First-principles data

Calculations on interstitial H near the amorphous Al2O3/β-Ga2O3(-201) interface (0.2 Å into the β-Ga2O3 from interface 1, bonded to 1 O at charge +1, bonded to 3 Al at charge -1) with HSE06 (remark: one site in one model; a metastable level; this method missed its lab check) yield a thermodynamic transition level ε(0/-1) relative to the β-Ga2O3 VBM of 2.77 eV, a transition level below conduction band of β-Ga2O3 (0/-1) of 1.42 eV, a 0/-1 CTL referenced to the VBM of amorphous Al2O3 of 2.09 eV and an E_CBM(a-Al2O3) − ε(0/-1) of 3.35 eV.